Calculated properties

Task: estimate the LDA result for wurtzite Al0.67Sc0.33N with Ca on 4.17% of the cation sites and Ti on 4.17% of the cation sites (stress-free, one quasi-random Al28Sc16Ti2Ca2N48 cell, uniform polarization reversal through the layered hexagonal structure) (remark: not checked against measurements; probably an upper bound).
Answer: barrier height for polarization switching 37.2 meV per formula unit

Task: estimate the HSE06 on r2SCAN+rVV10 geometries result for polar orthorhombic (Pca21) ZrO2 with Ga on 3.12% of the cation sites and V on 3.12% of the cation sites (stress-free, one quasi-random Zr30GaVO64 cell, lowest unconstrained path found for polarization reversal in 32 formula units) (remark: not checked against measurements).
Answer: barrier height for polarization switching 8.5 meV per formula unit

Task: estimate the r²SCAN result for wurtzite Al₀.₆₇Sc₀.₃₃N alloyed with Ca and Hf at 8.33% and 8.33% of the cation sites, respectively (cell relaxed to zero stress, single Al₂₄Sc₁₆Hf₄Ca₄N₄₈ SQS, lowest-energy polarization inversion path found with no imposed uniformity, 48 f.u.) (remark: not checked against measurements).
Answer: barrier height for polarization switching 43.0 meV per formula unit

Q: What does r²SCAN give for polar orthorhombic (Pca21) Hf0.5Zr0.5O2 with Sn on 6.25% of the cation sites ((001) film at 0% biaxial strain, one quasi-random Hf15Zr15Sn2O64 cell, uniform polarization reversal with oxygen crossing the cation planes, through Pbcm) (remark: not checked against measurements)?
A: The barrier height for polarization switching is 164.6 meV per formula unit, the reaction energy of polarization switching, E_final − E_initial, without dopant rearrangement is 0.8 meV per formula unit and the spontaneous polarisation along c, taken as half the switched charge is 70.8 μC cm⁻².

Task: estimate the r2SCAN+rVV10 result for polar orthorhombic (Pca21) Hf0.5Zr0.5O2 with N on 3.12% of the anion sites and compensating vacancies on 1.56% of the O sites ((001) film at 0% biaxial strain, one quasi-random Hf16Zr16O61N2 cell, uniform polarization reversal through the tetragonal structure) (remark: not checked against measurements; the tetragonal structure is distorted).
Answer: barrier height for polarization switching 53.4 meV per formula unit, reaction energy of polarization switching, E_final − E_initial, without dopant rearrangement 11.9 meV per formula unit and spontaneous polarisation along c, taken as half the switched charge 49.5 μC cm⁻²

Q: What does HSE06 on r2SCAN+rVV10 geometries give for wurtzite ZnO with Hf on 2.08% of the cation sites and compensating vacancies on 2.08% of the cation sites (stress-free, one quasi-random Zn46HfO48 cell, uniform polarization reversal through the layered hexagonal structure) (remark: not checked against measurements)?
A: The barrier height for polarization switching is 97.3 meV per formula unit.

Task: estimate the r²SCAN result for Ga-doped polar orthorhombic Hf₀.₇₅Zr₀.₂₅O₂ (Pca2₁) with Ga on 6.25% of cation sites and charge-compensating vacancies on 1.56% of O sites (fully relaxed at zero stress, one Hf₂₃Zr₇Ga₂O₆₃ special quasirandom structure, uniform switching path that exchanges the polar and spacer layers) (remark: not checked against measurements; another path to the same state is lower).
Answer: barrier height for polarization switching 58.2 meV per formula unit

Task: estimate the LDA result for wurtzite GaN alloyed with Li and Zr at 12.5% and 25% of the cation sites, respectively (fully relaxed, one Ga₃₀Zr₁₂Li₆N₄₈ SQS, uniform switching through the layered hexagonal (P6_3/mmc) structure) (remark: not checked against measurements).
Answer: barrier height for polarization switching 132.5 meV per formula unit, reaction energy of polarization switching, E_final − E_initial, without dopant rearrangement -0.6 meV per formula unit and spontaneous polarisation along c, taken as half the switched charge 107.8 μC cm⁻²

Q: What does LDA give for polar o-HfO₂ co-doped on the cation sublattice with Ba (6.25%) and Mo (6.25%) (0 GPa, one Hf₂₈Ba₂Mo₂O₆₄ quasirandom supercell, spatially uniform +P to −P switching, tetragonal pathway) (remark: not checked against measurements; the tetragonal structure is distorted)?
A: The barrier height for polarization switching is 22.3 meV per formula unit, the reaction energy of polarization switching, E_final − E_initial, without dopant rearrangement is -14.2 meV per formula unit and the spontaneous polarisation along c, taken as half the switched charge is 52.9 μC cm⁻².

Q: What does r²SCAN give for wurtzite GaN with Zn on 37.5% of the cation sites and W on 12.5% of the cation sites (stress-free, one quasi-random Ga24Zn18W6N48 cell, uniform polarization reversal through the layered hexagonal structure) (remark: not checked against measurements; a structure has almost no gap, so the k-mesh may be too coarse; an electronic state is unsure)?
A: The barrier height for polarization switching is 227.8 meV per formula unit and the reaction energy of polarization switching, E_final − E_initial, without dopant rearrangement is 12.0 meV per formula unit.

Task: estimate the HSE06 on r2SCAN+rVV10 geometries result for wurtzite GaN alloyed with Zn and Ti at 16.7% and 16.7% of the cation sites, respectively ((0001)-oriented film at 0% epitaxial strain, biaxial, one Ga₃₂Zn₈Ti₈N₄₈ special quasirandom structure, uniform switching through the hexagonal layered (h-BN-type) phase) (remark: not checked against measurements).
Answer: barrier height for polarization switching 418.6 meV per formula unit

Task: estimate the r²SCAN result for Pca21-phase ZrO₂ with magnesium on 3.12% of its cation sites, 1.56% of its O sites vacant to compensate and a further 1.56% vacant without compensation (cell relaxed to zero stress, single Zr₃₁MgO₆₂ SQS, lowest-energy polarization inversion path found with no imposed uniformity, 32 f.u.) (remark: not checked against measurements; may be too high; a path that begins at a vacancy wasn't tried).
Answer: barrier height for polarization switching 34.9 meV per formula unit

Task: estimate the PBEsol result for Be-doped wurtzite ZnO with Be on 25% of cation sites ((0001)-oriented film at +1% epitaxial strain, biaxial, one Zn₃₆Be₁₂O₄₈ special quasirandom structure, uniform switching through the hexagonal layered (h-BN-type) phase) (remark: not checked against measurements).
Answer: barrier height for polarization switching 205.5 meV per formula unit, reaction energy of polarization switching, E_final − E_initial, without dopant rearrangement -2.5 meV per formula unit and spontaneous polarisation along c, taken as half the switched charge 88.9 μC cm⁻²

Task: estimate the LDA result for Ba-doped polar orthorhombic Hf₀.₅Zr₀.₅O₂ (Pca2₁) with Ba on 3.12% of cation sites and charge-compensating vacancies on 1.56% of O sites ((111) thin film, in-plane biaxial strain +3%, one Zr₁₆Hf₁₅BaO₆₃ quasirandom supercell, homogeneous ferroelectric switching along the Pbcm path in which O²⁻ penetrates the cation planes) (remark: not checked against measurements).
Answer: barrier height for polarization switching 162.2 meV per formula unit, reaction energy of polarization switching, E_final − E_initial, without dopant rearrangement 2.4 meV per formula unit and spontaneous polarisation along c, taken as half the switched charge 70.4 μC cm⁻²

Q: What does r²SCAN give for wurtzite ZnO with 8.33% Na on the cation sublattice compensated by V_O on 4.17% of O sites (fully relaxed, one Zn₄₄Na₄O₄₆ SQS, uniform switching through the layered hexagonal (P6_3/mmc) structure) (remark: not checked against measurements)?
A: The barrier height for polarization switching is 90.3 meV per formula unit, the reaction energy of polarization switching, E_final − E_initial, without dopant rearrangement is -4.3 meV per formula unit and the spontaneous polarisation along c, taken as half the switched charge is 78.6 μC cm⁻².

Task: estimate the r2SCAN+rVV10 result for polar o-ZrO₂ co-doped on the cation sublattice with Sc (6.25%) and V (6.25%) (zero stress, single Zr₂₈Sc₂V₂O₆₄ SQS, homogeneous polarization switching via Pbcm, O ions crossing the cation planes) (remark: not checked against measurements).
Answer: barrier height for polarization switching 107.3 meV per formula unit, reaction energy of polarization switching, E_final − E_initial, without dopant rearrangement 3.2 meV per formula unit and spontaneous polarisation along c, taken as half the switched charge 79.3 μC cm⁻²

Q: What does PBEsol give for wurtzite GaN alloyed with Li and Ti at 12.5% and 25% of the cation sites, respectively (fully relaxed, one Ga₃₀Ti₁₂Li₆N₄₈ SQS, uniform switching through the layered hexagonal (P6_3/mmc) structure) (remark: not checked against measurements)?
A: The barrier height for polarization switching is 154.9 meV per formula unit, the reaction energy of polarization switching, E_final − E_initial, without dopant rearrangement is -4.4 meV per formula unit and the spontaneous polarisation along c, taken as half the switched charge is 122.0 μC cm⁻².

Q: What does HSE06 on r2SCAN+rVV10 geometries give for wurtzite GaN alloyed with Ca and Nb at 33.3% and 16.7% of the cation sites, respectively (cell relaxed to zero stress, single Ga₂₄Ca₁₆Nb₈N₄₈ SQS, lowest-energy polarization inversion path found with no imposed uniformity, 48 f.u.) (remark: not checked against measurements)?
A: The barrier height for polarization switching is 25.5 meV per formula unit.

Task: estimate the r²SCAN result for Pca2₁ ZrO₂ with 6.25% Sn on the cation sites (ε = -2% (biaxial), (111) film, Zr₃₀Sn₂O₆₄ SQS supercell, uniform P reversal along the tetragonal-mediated path) (remark: not checked against measurements).
Answer: barrier height for polarization switching 35.8 meV per formula unit, reaction energy of polarization switching, E_final − E_initial, without dopant rearrangement -3.7 meV per formula unit and spontaneous polarisation along c, taken as half the switched charge 54.3 μC cm⁻²

Task: estimate the r²SCAN result for polar orthorhombic (Pca21) ZrO2 with Ce on 12.5% of the cation sites ((001) film at +2% biaxial strain, one quasi-random Zr28Ce4O64 cell, lowest unconstrained path found for polarization reversal in 32 formula units) (remark: not checked against measurements; the path passes a structure below both polar states).
Answer: barrier height for polarization switching 8.6 meV per formula unit

Q: What does r²SCAN give for polar o-HfO₂ co-doped on the cation sublattice with Al (6.25%) and Ta (6.25%) ((001)-oriented film at 0% epitaxial strain, biaxial, one Hf₂₈Al₂Ta₂O₆₄ special quasirandom structure, uniform switching in which polar layers become spacers and vice versa) (remark: not checked against measurements)?
A: The barrier height for polarization switching is 34.5 meV per formula unit, the reaction energy of polarization switching, E_final − E_initial, without dopant rearrangement is 9.1 meV per formula unit and the spontaneous polarisation along c, taken as half the switched charge is 45.9 μC cm⁻².

Q: What does r2SCAN+rVV10 give for Y-doped polar orthorhombic Hf₀.₇₅Zr₀.₂₅O₂ (Pca2₁) with Y on 12.5% of cation sites and charge-compensating vacancies on 3.12% of O sites (cell relaxed to zero stress, single Hf₂₁Zr₇Y₄O₆₂ SQS, lowest-energy polarization inversion path found with no imposed uniformity, 32 f.u.) (remark: not checked against measurements; its saddle is one of uniform reversal)?
A: The barrier height for polarization switching is 32.8 meV per formula unit.

Q: What does r²SCAN give for ferroelectric Pca21-phase Hf₀.₅Zr₀.₅O₂ with uncompensated V_O (1.56% of O sites) ((001) thin film, in-plane biaxial strain +2%, one Hf₁₆Zr₁₆O₆₃ quasirandom supercell, homogeneous ferroelectric switching along the Pbcm path in which O²⁻ penetrates the cation planes) (remark: not checked against measurements)?
A: The barrier height for polarization switching is 159.0 meV per formula unit, the reaction energy of polarization switching, E_final − E_initial, without dopant rearrangement is -0.3 meV per formula unit and the spontaneous polarisation along c, taken as half the switched charge is 71.4 μC cm⁻².

Q: What does r2SCAN+rVV10 give for polar orthorhombic (Pca21) Hf0.5Zr0.5O2 with Sr on 3.12% of the cation sites and compensating vacancies on 1.56% of the O sites ((111) film at +1% biaxial strain, one quasi-random Zr16Hf15SrO63 cell, lowest unconstrained path found for polarization reversal in 32 formula units) (remark: not checked against measurements)?
A: The barrier height for polarization switching is 35.8 meV per formula unit.

Q: What does PBEsol give for Y-doped wurtzite AlN with Y on 33.3% of cation sites ((0001) film, biaxial strain ε = -3%, one Al₃₂Y₁₆N₄₈ quasirandom cell, lowest-lying unconstrained +P to −P path found, 48 f.u.) (remark: not checked against measurements; the path passes a structure below both polar states)?
A: The barrier height for polarization switching is 23.4 meV per formula unit.

Task: estimate the r2SCAN+rVV10 result for Pca2₁ Hf₀.₅Zr₀.₅O₂ with 12.5% Ce on the cation sites ((001)-oriented film at 0% epitaxial strain, biaxial, one Hf₁₄Zr₁₄Ce₄O₆₄ special quasirandom structure, uniform switching in which polar layers become spacers and vice versa) (remark: not checked against measurements).
Answer: barrier height for polarization switching 41.5 meV per formula unit, reaction energy of polarization switching, E_final − E_initial, without dopant rearrangement 5.3 meV per formula unit and spontaneous polarisation along c, taken as half the switched charge 48.1 μC cm⁻²

Task: estimate the r2SCAN+rVV10 result for wurtzite AlN with Hf on 6.25% of the cation sites and compensating vacancies on 2.08% of the cation sites ((0001) film at -3% biaxial strain, one quasi-random Al44Hf3N48 cell, uniform polarization reversal through the layered hexagonal structure) (remark: not checked against measurements).
Answer: barrier height for polarization switching 580.8 meV per formula unit, reaction energy of polarization switching, E_final − E_initial, without dopant rearrangement 3.6 meV per formula unit and spontaneous polarisation along c, taken as half the switched charge 143.1 μC cm⁻²

Q: What does HSE06 on r2SCAN+rVV10 geometries give for wurtzite GaN alloyed with Zn and Ti at 8.33% and 8.33% of the cation sites, respectively ((0001) film, biaxial strain ε = -2%, one Ga₄₀Zn₄Ti₄N₄₈ quasirandom cell, lowest-lying unconstrained +P to −P path found, 48 f.u.) (remark: not checked against measurements)?
A: The barrier height for polarization switching is 106.1 meV per formula unit.

Task: estimate the PBEsol result for Ca-doped polar orthorhombic HfO₂ (Pca2₁) with Ca on 6.25% of cation sites and charge-compensating vacancies on 3.12% of O sites ((111) thin film, in-plane biaxial strain 0%, one Hf₃₀Ca₂O₆₂ quasirandom supercell, homogeneous ferroelectric switching along the Pbcm path in which O²⁻ penetrates the cation planes) (remark: not checked against measurements).
Answer: barrier height for polarization switching 156.1 meV per formula unit, reaction energy of polarization switching, E_final − E_initial, without dopant rearrangement 0.0 meV per formula unit and spontaneous polarisation along c, taken as half the switched charge 64.5 μC cm⁻²

Task: estimate the HSE06 on r2SCAN+rVV10 geometries result for Mn-doped wurtzite ZnO with Mn on 33.3% of cation sites (fully relaxed, one Zn₃₂Mn₁₆O₄₈ SQS, uniform switching through the layered hexagonal (P6_3/mmc) structure) (remark: not checked against measurements; an electronic state is unsure; a structure has almost no gap, so the k-mesh may be too coarse).
Answer: barrier height for polarization switching 91.7 meV per formula unit

Q: What does PBEsol give for polar o-HfO₂ co-doped on the cation sublattice with Y (6.25%) and Nb (6.25%) ((001) thin film, in-plane biaxial strain +2%, one Hf₂₈Y₂Nb₂O₆₄ quasirandom supercell, homogeneous ferroelectric switching along the Pbcm path in which O²⁻ penetrates the cation planes) (remark: not checked against measurements)?
A: The barrier height for polarization switching is 164.6 meV per formula unit, the reaction energy of polarization switching, E_final − E_initial, without dopant rearrangement is 1.0 meV per formula unit and the spontaneous polarisation along c, taken as half the switched charge is 70.8 μC cm⁻².

Task: estimate the r2SCAN+rVV10 result for wurtzite AlN with 12.5% Mg on the cation sublattice compensated by V_N on 4.17% of N sites (fully relaxed, one Al₄₂Mg₆N₄₆ SQS, uniform switching through the layered hexagonal (P6_3/mmc) structure) (remark: not checked against measurements).
Answer: barrier height for polarization switching 146.8 meV per formula unit and reaction energy of polarization switching, E_final − E_initial, without dopant rearrangement 11.7 meV per formula unit